Formula & Method & Remark & Segregation energy from the same defect in bulk CuAl2 (negative if bound) [eV] \\
\hline
diffusion of the pair of substitutional S and a vacancy on Al sites along the (101)[010] symmetric tilt grain boundary in θ-CuAl2 & RPBE & not checked against measurements; a lower structure of the clean boundary exists & -0.50 \\